DFT results

amorphous HfO2 with 6.7×10¹⁴ OH/cm², ZrCl4 adsorbed on a full inhibitor layer of (dimethylamino)trimethylsilane (bound by SiMe3(NMe2) + H* → SiC3H9* + C2H7N; 2.5 per nm²), 1.19 nm² cell | transition-state theory on optB88-vdW//r2SCAN+rVV10 (remark: not checked against measurements; one patch of a glass that a learned potential made; with estimated vibrations) | activation energy for molecular desorption from the Arrhenius equation at 250 °C 1.11 eV | log10(k_des/s⁻¹) for molecular desorption at 150 °C 5.8 | log10(k_des/s⁻¹) for molecular desorption at 250 °C 8.3 | log10(k_des/s⁻¹) for molecular desorption at 350 °C 10.0
amorphous SiO2 with 4.1×10¹⁴ OH/cm², reaction O-[C3H9Si]* + Ta(NtBu)(NMe2)3 → O-Ta(NtBu)(NMe2)2* + [C3H9Si]NMe2 (Ta(NtBu)(NMe2)3 = (tert-butylimido)tris(dimethylamido)tantalum) at a full inhibitor layer of (dimethylamino)trimethylsilane (bound by SiMe3(NMe2) + H* → SiC3H9* + C2H7N; 2.8 per nm²), 1.45 nm² cell, gas at 10 Pa | transition-state theory on r2SCAN+rVV10 (remark: not checked against measurements; from a constrained structure, not a true saddle; one patch of a glass that a learned potential made; the slab has a lower form; with estimated vibrations) | log10 of the forward prefactor in s⁻¹ at 250 °C, with the adsorbed state as the initial state 11.7 | log10 of the surface reaction rate constant relative to the adsorbed state, k in s⁻¹, T = 250 °C -13.8